N(CH3)3 transfer from adsorbed AlH2(N(CH3)3) to the Al-terminated NiAl(100) surface (leaving adsorbed AlH2) / RPBE//rev-vdW-DF2 (remark: this method puts whole depositions too far uphill) / ΔE_r (each adsorbed species calculated separately): 0.12 eV
otherwise H-covered Si(001)-2×1, reaction SnH3* + H* → SnH2* + H2(g) (elimination from an adsorbed fragment; the group's H leaves with the other site's H) at the two atoms of one dimer (Si-SnH3 and Si-H), 2.36 nm² cell / RPBE//r²SCAN+rVV10 (remark: not checked against measurements; the path's product lies well above the lowest) / energy of reaction including desorption of the gaseous product: 1.87 eV
chlorinated α-Al2O3(0001) bearing 5.1 nm⁻² terminal Cl and 5.1 nm⁻² bridging OH, reaction O-H* + BCl3 → O-BCl2* + HCl (first ligand exchange), 1.37 nm² cell / RPBE//r²SCAN+rVV10 (remark: not checked against measurements; other bonds change too) / net energy change from isolated reactants to isolated products: 1.94 eV / reaction energy ΔE from non-interacting reactants to adsorbed products, desorption not included: 1.96 eV / E_des of the gas-phase product: -0.02 eV
reaction NiCp(NO)* → Ni(NO)* + (Cp)* on Al-terminated Ni2Al3(10-11) / rev-vdW-DF2 (remark: this method puts whole depositions too far uphill; a ligand is bound by another atom than usual) / ΔE_r (each adsorbed species calculated separately): -0.59 eV
bare β-Ga2O3(010), ligand transfer O* + NbCl5 → O-NbCl4* + Cl*, which hands Cl to a top Ga atom (originally bonded to 3 O), 1.37 nm² cell / rev-vdW-DF2//r²SCAN+rVV10 (remark: not checked against measurements; includes a rearrangement of the surface; the surface is metastable, as it has a lower form) / reaction energy from the separated reactants to the product: -3.85 eV
α-cristobalite SiO2(101) with a single-silanol density of 4.9 nm⁻², reaction O-GaEt2* + H2O2 → O-GaEt(OOH)* + C2H6 (co-reactant's ligand exchange; following O-H* + GaEt3 → O-GaEt2* + C2H6; the grafted Ga is bonded to one O and one OH of the surface), 1.63 nm² cell / r²SCAN+rVV10 (remark: not checked against measurements) / net energy change from isolated reactants to isolated products: -0.93 eV / overall reaction energy at the most favourable site found (isolated reactants → isolated products): -1.16 eV / reaction energy ΔE from non-interacting reactants to adsorbed products, desorption not included: -0.99 eV / E_des of the gas-phase product: 0.06 eV
otherwise unpassivated Ge(001)-(2×1), reaction SiH2CH3* → SiH(CH3)* + H* (decomposition of an adsorbed fragment; the group's H moves to a surface Ge atom that is two bonds from its site, and its Si atom bonds to a surface Ge atom that is two bonds from its site) at the two atoms of one dimer (Ge-SiH2CH3 and Ge-H), 2.56 nm² cell / r²SCAN+rVV10 (remark: not checked against measurements) / E_rxn: 0.09 eV / ΔE_rxn, product at the best site found: -0.23 eV
the reaction Ni(Me-amd)2* → Ni(CH3NC(CH3)NCH2)(Me-amd)* + H* on Ni(111), Me-amd: N,N'-dimethylacetamidinate / RPBE//rev-vdW-DF2 (remark: this method puts whole depositions too far uphill) / ΔE_r (each adsorbed species calculated separately): -0.05 eV
amorphous-phase Zn2SiO4, reaction Zn-O + H2 → Zn-H + H-O of one molecule with one Zn-O bond, at one 1.87 Å bond picked as typical, with the attacked Zn bonded to 4 O, and the leaving O to 1 Si and 2 Zn at angles of 111° and 127° to the bond / rev-vdW-DF2 on r²SCAN+rVV10 geometries (remark: the same calculation in r2SCAN+rVV10 missed its lab check on reaction energies; a learned potential made the glass; the search is unsure in glasses with a metal; reducing the cations instead may be far more favourable) / energy of reaction from the separated gas molecule and glass, negative when energetically favored: 1.54 eV
reaction Ti(N(CH3)2)2Cl* → Ti(N(CH3)2)2* + Cl* on Si/Ti-terminated C54-TiSi2(131) (axes a < b < c) / optB88-vdW//rev-vdW-DF2 (remark: this method puts whole depositions too far uphill) / ΔE_r (each adsorbed species calculated separately): 0.06 eV
otherwise clean GaN(10-10) with one Si placed in the nearest top site of like kind that is not bonded to the site, reaction H* + H* → H2(g) (recombinative desorption) at two bonded surface atoms (Ga-H and N-H), 1.32 nm² cell / rev-vdW-DF2//r²SCAN+rVV10 (remark: not checked against measurements) / ΔE to the non-interacting products (reaction energy): 1.75 eV / surface reaction energy excluding product desorption: 1.63 eV / desorption energy of the gas-phase product: 0.12 eV
AlH3* → AlH2* + H* step on a θ-CuAl2(101) slab with mixed Al/Cu termination / rev-vdW-DF2 (remark: this method puts whole depositions too far uphill) / ΔE_r (each adsorbed species calculated separately): -0.09 eV
surface step Hacac(a) → acac(a) + H(a) on a CoSi2(110) slab terminated by both Co and Si, Hacac: acetylacetone (enol), acac: acetylacetonate / RPBE//rev-vdW-DF2 (remark: not checked against measurements) / ΔE_r (each adsorbed species calculated separately): -0.58 eV
the reaction CO* → C* + O* on Al-terminated RuAl(100) precovered with 11.2 CO per nm², 1.07 nm² cell / optB88-vdW//rev-vdW-DF2 (remark: not checked against measurements; an adsorbed state may be short-lived; the layer rearranges into a higher form than its reference, and a lower one may exist) / ΔE_r (each adsorbed species calculated separately): 0.69 eV
Re(0001) with a terrace O coverage of 1.0 nm⁻², etch step *Re + *O → ReO(g) (the Re is an adatom, and takes O from the terrace), 1.05 nm² cell / r²SCAN+rVV10 (remark: not checked against measurements) / reaction energy excluding product desorption: 1.20 eV / ΔE_r to the lowest-energy adsorbed product found: 0.97 eV
the reaction CHC* → C2* + H* on Rh(100) / RPBE//rev-vdW-DF2 (remark: not checked against measurements) / ΔE_r (each adsorbed species calculated separately): 0.90 eV